Simulation summary

tetragonal Cu₅SiSn (space group No. 123) | SevenNet-0 (machine-learned potential) | elastic stiffness c44 16.39 GPa | ν_VRH 0.418 | longitudinal wave speed cL in a polycrystal 4.096 km s⁻¹ | vt (polycrystal) 1.535 km s⁻¹ | Debye temperature from elastic constants 213.8 K
hexagonal Cu₂GaGeLa₂ (space group No. 187) | PET-OMat-S (machine-learned potential) | elastic stiffness c44 19.57 GPa | ν_VRH 0.354 | longitudinal wave speed cL in a polycrystal 3.712 km s⁻¹ | vt (polycrystal) 1.763 km s⁻¹ | Debye temperature from elastic constants 209.3 K
Cu2PdZn3 (space group P4/mmm) | MACE-MPA-0 (machine-learned potential) (remark: doubtful: the cell is unstable against strain in DFT) | elastic stiffness c44 74.33 GPa | ν_VRH 0.370
GaVO4 (space group I-4) | MACE-MPA-0+D3(BJ) (machine-learned potential) | elastic stiffness c44 2.98 GPa | ν_VRH 0.242 | longitudinal wave speed cL in a polycrystal 2.943 km s⁻¹ | vt (polycrystal) 1.718 km s⁻¹ | Debye temperature from elastic constants 208.8 K
trigonal Al₈CuTiW₂ (space group No. 149) | EAM (force field) (remark: doubtful: it relaxed to a cell whose proportions differ from the given one's by over 8%) | elastic stiffness c44 19.46 GPa | ν_VRH 0.347 | longitudinal wave speed cL in a polycrystal 4.567 km s⁻¹ | vt (polycrystal) 2.212 km s⁻¹ | Debye temperature from elastic constants 290.3 K
tetragonal AlCa₃FO₄ (space group No. 140) | SevenNet-0+D3(BJ) (machine-learned potential) | elastic stiffness c44 66.28 GPa | ν_VRH 0.247 | longitudinal wave speed cL in a polycrystal 7.369 km s⁻¹ | vt (polycrystal) 4.270 km s⁻¹ | Debye temperature from elastic constants 614.3 K
CsKMg2As2 (space group P4mm) | PET-OMat-S+D3(BJ) (machine-learned potential) | elastic stiffness c44 9.04 GPa | ν_VRH 0.243 | longitudinal wave speed cL in a polycrystal 3.506 km s⁻¹ | vt (polycrystal) 2.043 km s⁻¹ | Debye temperature from elastic constants 221.2 K
cubic P₄Sn₃ (space group No. 215) | DFT (r2SCAN) | elastic stiffness c44 42.00 GPa | ν_VRH 0.228 | longitudinal wave speed cL in a polycrystal 4.489 km s⁻¹ | vt (polycrystal) 2.665 km s⁻¹ | Debye temperature from elastic constants 299.5 K
rhombohedral GaGeSi₂ (space group No. 160) | PET-OMat-S (machine-learned potential) | elastic stiffness c44 17.16 GPa | ν_VRH 0.380 | longitudinal wave speed cL in a polycrystal 4.367 km s⁻¹ | vt (polycrystal) 1.921 km s⁻¹ | Debye temperature from elastic constants 243.4 K
Sc2RhZn (space group P4/mmm) | PET-MAD-S 1.6 (machine-learned potential) | elastic stiffness c44 46.70 GPa | ν_VRH 0.309 | longitudinal wave speed cL in a polycrystal 5.043 km s⁻¹ | vt (polycrystal) 2.649 km s⁻¹ | Debye temperature from elastic constants 339.4 K
rhombohedral CGaV₂ (space group No. 166) | PET-MAD-S 1.6 (machine-learned potential) | elastic stiffness c44 104.3 GPa | ν_VRH 0.219 | longitudinal wave speed cL in a polycrystal 6.689 km s⁻¹ | vt (polycrystal) 4.013 km s⁻¹ | Debye temperature from elastic constants 579.4 K
V2RhC (space group P63/mmc) | MACE-MPA-0 (machine-learned potential) | elastic stiffness c44 60.35 GPa | ν_VRH 0.323 | longitudinal wave speed cL in a polycrystal 6.358 km s⁻¹ | vt (polycrystal) 3.252 km s⁻¹ | Debye temperature from elastic constants 475.1 K
Hf8CuRuRh2 (space group I4/mmm) | PET-MAD-S 1.6 (machine-learned potential) | elastic stiffness c44 70.45 GPa | ν_VRH 0.325 | longitudinal wave speed cL in a polycrystal 3.860 km s⁻¹ | vt (polycrystal) 1.965 km s⁻¹ | Debye temperature from elastic constants 247.3 K
tetragonal Ag₆AlCd (space group No. 123) | PET-MAD-S 1.6 (machine-learned potential) | elastic stiffness c44 39.48 GPa | ν_VRH 0.379 | longitudinal wave speed cL in a polycrystal 3.429 km s⁻¹ | vt (polycrystal) 1.513 km s⁻¹ | Debye temperature from elastic constants 196.2 K
tetragonal GeTaTi (space group No. 139) | SevenNet-l3i5 (machine-learned potential) | elastic stiffness c44 75.10 GPa | ν_VRH 0.349 | longitudinal wave speed cL in a polycrystal 5.145 km s⁻¹ | vt (polycrystal) 2.478 km s⁻¹ | Debye temperature from elastic constants 327.8 K
tetragonal BIrNi₂Zn (space group No. 123) | PET-OMat-S (machine-learned potential) | elastic stiffness c44 55.91 GPa | ν_VRH 0.320 | longitudinal wave speed cL in a polycrystal 5.287 km s⁻¹ | vt (polycrystal) 2.722 km s⁻¹ | Debye temperature from elastic constants 396.6 K
tetragonal LaScSe₂ (space group No. 123) | PET-OMat-S (machine-learned potential) | elastic stiffness c44 7.13 GPa | ν_VRH 0.356
rhombohedral AlO₃Y (space group No. 155) | PET-OMAD-S (machine-learned potential) | elastic stiffness c44 82.79 GPa | ν_VRH 0.307 | longitudinal wave speed cL in a polycrystal 7.781 km s⁻¹ | vt (polycrystal) 4.106 km s⁻¹ | Debye temperature from elastic constants 608.5 K; vs measured: AlO3Y (perovskite structure, Pnma): longitudinal speed of sound = 8.12 km/s (polycrystal), transverse speed of sound = 4.57 km/s (polycrystal)
tetragonal Al₂CO (space group No. 122) | PET-OMat-S (machine-learned potential) | elastic stiffness c44 120.2 GPa | ν_VRH 0.266
rhombohedral Na₂O₆SiTe (space group No. 146) | SevenNet-0 (machine-learned potential) | elastic stiffness c44 21.95 GPa | ν_VRH 0.295 | longitudinal wave speed cL in a polycrystal 5.855 km s⁻¹ | vt (polycrystal) 3.156 km s⁻¹ | Debye temperature from elastic constants 459.5 K
TiNb2Si2 (space group P4/mbm) | PET-OMat-S (machine-learned potential) | elastic stiffness c44 127.8 GPa | ν_VRH 0.236 | longitudinal wave speed cL in a polycrystal 7.266 km s⁻¹ | vt (polycrystal) 4.271 km s⁻¹ | Debye temperature from elastic constants 562.1 K
trigonal CdHg₂Se₆Zn₃ (space group No. 156) | PET-MAD-S 1.6+D3(BJ) (machine-learned potential) | elastic stiffness c44 17.16 GPa | ν_VRH 0.339 | longitudinal wave speed cL in a polycrystal 3.560 km s⁻¹ | vt (polycrystal) 1.757 km s⁻¹ | Debye temperature from elastic constants 199.5 K
tetragonal CuFMgTe (space group No. 129) | PET-MAD-S 1.6 (machine-learned potential) | elastic stiffness c44 5.05 GPa | ν_VRH 0.404 | longitudinal wave speed cL in a polycrystal 3.949 km s⁻¹ | vt (polycrystal) 1.588 km s⁻¹ | Debye temperature from elastic constants 209.1 K
trigonal CdPb₅Se₃Te₃ (space group No. 156) | PET-OMAD-S (machine-learned potential) | elastic stiffness c44 9.58 GPa | ν_VRH 0.411